At the r2SCAN + transition-state theory with r2SCAN vibrations level, AuAl (P21/m) (stoichiometric crystal, cell with β = 92°) (remark: this method missed its lab check on diffusion in compounds; a lower path may exist) shows a -d ln D/d(1/kBT) at 300 °C, D being the net-transport (not tracer) diffusivity of Au along b of 1.66 eV, a lg D of Au parallel to b at 100 °C, mass-transport diffusivity rather than tracer diffusivity, D in cm² s⁻¹ of -24.2, a lg D of Au parallel to b at 300 °C, mass-transport diffusivity rather than tracer diffusivity, D in cm² s⁻¹ of -16.4, a lg D of Au parallel to b at 400 °C, mass-transport diffusivity rather than tracer diffusivity, D in cm² s⁻¹ of -14.2, a pre-exponential D0 for net mass transport of Au along [010], non-tracer of 0.02 cm²/s and an activation volume ΔV* of the net-transport diffusion coefficient of Au along b (not the tracer coefficient) of 0.86 atomic volumes.